First-principles data

With HSE06-D3(BJ)//r2SCAN+rVV10, we obtain for the etch reaction HfF4(s) + 2 CH4(g) → HfF2(CH3)2(g) + 2 HF(g) of bulk HfF4 (C2/c) (remark: only r2SCAN+rVV10 has a lab check's verdict) an overall reaction energy, normalized per atom removed of 6.83 eV.
Calculations on the etch reaction 1/2 Ga2O3(s) + 3 H(Me2amd)(g) → Ga(Me2amd)3(g) + 1.5 H2O(g) (Me2amd = N,N'-dimethylacetamidinate) of Ga$_2$O$_3$ bulk phase (C2/m) with RPBE//r2SCAN+rVV10 (remark: only r2SCAN+rVV10 has a lab check's verdict) yield an overall reaction energy, normalized per atom removed of 0.87 eV.
With r2SCAN+rVV10, we obtain for the reaction Hf* + 4 F* + SiI4(g) → Hf vacancy + HfF3I(g) + SiFI3(g) at a top Hf atom (originally bonded to 5 F and 1 O) on amorphous HfO2 with 6.7 F per nm² (1.19 nm² cell) (remark: this method missed its lab check on which materials etch; one patch of a glass that a learned potential made; the surface is metastable, as it has a lower form) an overall reaction energy, normalized per atom removed of 4.05 eV.
Calculations on the reaction Ga* + 3 F* + 3 Hacac(g) → Ga vacancy + Ga(acac)3(g) + 3 HF(g) at a top Ga atom (originally bonded to 5 F) on amorphous GaF$_3$ (a-GaF$_3$) (cell area 1.39 nm²) with RPBE//r2SCAN+rVV10 (remark: r2SCAN+rVV10 missed its lab check on which materials etch; one site of one small amorphous model) yield an overall reaction energy, normalized per atom removed of 1.52 eV.
Calculations on the reaction Sn* + 4 F* + 4 SiCl4(g) → Sn vacancy + SnCl4(g) + 4 SiFCl3(g) at a top Sn atom (originally bonded to 5 O and 1 F) on fluorinated rutile SnO$_2$(110) slab with 9.3 surface F per nm² (cell area 1.29 nm²) with rev-vdW-DF2//r2SCAN+rVV10 (remark: r2SCAN+rVV10 missed its lab check on which materials etch; sensitive to the slab's thickness; the last uptake includes an O atom's return to its site) yield an overall reaction energy, normalized per atom removed of 1.30 eV.
With rev-vdW-DF2//r2SCAN+rVV10, we obtain for the reaction Ti* + 4 F* + 3 HCl(g) → Ti vacancy + TiFCl3(g) + 3 HF(g) at a top Ti atom (originally bonded to 4 O and 2 F) on (101) facet of anatase TiO$_2$, fluorinated with 10.3 F per nm² (cell area 1.16 nm²) (remark: r2SCAN+rVV10 missed its lab check on which materials etch) an overall reaction energy, normalized per atom removed of 3.56 eV.
Calculations on the reaction Zr* + 4 F* + 2 pyridine(g) → Zr vacancy + ZrF4(py)2(g) (py = pyridine) at a top Zr atom (originally bonded to 6 F) on β-ZrF$_4$ ($\bar{1}$11) surface (cell area 1.80 nm²) with ωB97M-V//r2SCAN+rVV10 (remark: not checked against measurements) yield an overall reaction energy, normalized per atom removed of 0.58 eV.
With HSE06-D3(BJ)//r2SCAN+rVV10, we obtain for the reaction Zn* + 2 Hacnac(g) → Zn vacancy holding 2 H + Zn(acnac)2(g) (acnac = 4-iminopent-2-en-2-olate) at a top Zn atom (originally bonded to 3 O) on unmodified (10$\bar{1}$0) surface of B4-type (wurtzite) ZnO (cell area 1.34 nm²) (remark: r2SCAN+rVV10 missed its lab check on which materials etch) an overall reaction energy, normalized per atom removed of -0.68 eV.
Calculations on the reaction Sr* + 2 F* + Hacac(g) → Sr vacancy + SrF(acac)(g) + HF(g) at a top Sr atom (originally bonded to 7 F) on SrF2(111) (1.29 nm² cell) with HSE06-D3(BJ)//r2SCAN+rVV10 (remark: r2SCAN+rVV10 missed its lab check on which materials etch) yield an overall reaction energy, normalized per atom removed of 6.11 eV.
With HSE06-D3(BJ)//r2SCAN+rVV10, we obtain for the reaction Al* + 3 F* + CH3OH(g) → Al vacancy + AlF2(OCH3)(g) + HF(g) at a top Al atom (originally bonded to 3 O and 3 F) on α-Al$_2$O$_3$(0001) slab with a fluorinated surface holding 15.3 F per nm² (cell area 1.37 nm²) (remark: r2SCAN+rVV10 missed its lab check on which materials etch) an overall reaction energy, normalized per atom removed of 5.06 eV.
With RPBE//r2SCAN+rVV10, we obtain for the reaction In* + 3 F* + TMEDA(g) → In vacancy + InF3(TMEDA)(g) (TMEDA = tetramethylethylenediamine) at a top In atom (originally bonded to 3 O and 3 F) on fluorinated bixbyite In$_2$O$_3$(111) with 3.4 F/nm² (cell area 1.78 nm²) (remark: not checked against measurements) an overall reaction energy, normalized per atom removed of 2.38 eV.
Calculations on the etch reaction Co(s) + 2 PF3(g) → Co(PF3)2(g) of elemental Co in bulk form (P63/mmc) with rev-vdW-DF2//r2SCAN+rVV10 (remark: only r2SCAN+rVV10 has a lab check's verdict) yield an overall reaction energy, normalized per atom removed of 2.12 eV.
Calculations on the reaction Hf* + 4 F* + 2 HNMe2(g) → Hf vacancy + HfF2(NMe2)2(g) + 2 HF(g) at a top Hf atom (originally bonded to 6 F) on amorphous HfF$_4$ (a-HfF$_4$) (cell area 1.39 nm²) with RPBE//r2SCAN+rVV10 (remark: r2SCAN+rVV10 missed its lab check on which materials etch; one site of one small amorphous model) yield an overall reaction energy, normalized per atom removed of 3.15 eV.
With r2SCAN+rVV10, we obtain for the reaction Hf* + 4 F* + 2 HCl(g) → Hf vacancy + HfF2Cl2(g) + 2 HF(g) at a top Hf atom (originally bonded to already come out onto the surface, 6.3 Å from its site, and has 6 F) on fluorinated m-HfO$_2$($\bar{1}$11), F areal density 18.3 × 10¹⁴ cm⁻² (with surface reconstruction, 1.31 nm² surface cell) (remark: this method missed its lab check on which materials etch; the surface has many rebuilt forms, and lower ones may exist; the surface is metastable, as it has a lower form) an overall reaction energy, normalized per atom removed of 3.22 eV.
With r2SCAN+rVV10, we obtain for the reaction Al* + 3 F* + CH3OH(g) → Al vacancy + AlF2(OCH3)(g) + HF(g) at a top Al atom (originally bonded to 4 F and 2 O) on amorphous AlOF (a-AlOF) (with surface reconstruction, 1.39 nm² surface cell) (remark: this method missed its lab check on which materials etch; one site of one small amorphous model) an overall reaction energy, normalized per atom removed of 6.07 eV.
With RPBE//r2SCAN+rVV10, we obtain for the reaction Zn* + 2 F* + 2 Si(CH3)3(OCH3)(g) → Zn vacancy + Zn(OCH3)2(g) + 2 SiF(CH3)3(g) at a top Zn atom (originally bonded to 5 F) on ZnF2(110) (1.65 nm² cell) (remark: r2SCAN+rVV10 missed its lab check on which materials etch) an overall reaction energy, normalized per atom removed of 1.43 eV.